Simulation summary

compound  symmetry  theory  mean atomic volume [Å³/atom]
CaAu5In2  Immm  DFT-r2SCAN  21.8
Sr2FeCuSn4  #38  DFT-r2SCAN  25.8
Ti2VAlC  P4/mmm  DFT-r2SCAN  13.9
YPt7P2  #139  DFT-r2SCAN  16.1